a free-standing (111) film of 6 cation layers cut from polar orthorhombic (Pca21) ZrO2, polar axis c, with 1 × (OH⁻ added on the positive face and H⁺ added on the negative face), doped with 2 Al for Zr and 1 O vacancy per 46 Å² cell, dopants in the outermost cation layer at the polarization's negative face / one-shot HSE06 on r2SCAN+rVV10 orbitals and geometries (remark: not checked against measurements; includes a lasting rearrangement of the host) / solution energy (taking up corundum and giving off monoclinic ZrO2) 0.596 eV per Al
substrate-free HfO2 film 6 cation layers thick, cut parallel to the (111) plane of the monoclinic P21/c crystal, unpassivated, 49 Å² cell containing 2 Al_Hf and 1 oxygen vacancy, dopants in the second cation layer from the surface / r2SCAN on r2SCAN+rVV10 geometries (remark: not checked against measurements) / solution energy (taking up corundum and giving off monoclinic HfO2) 1.065 eV per Al / change on doping in the vacuum-level step (face near the dopants minus far face) -0.18 eV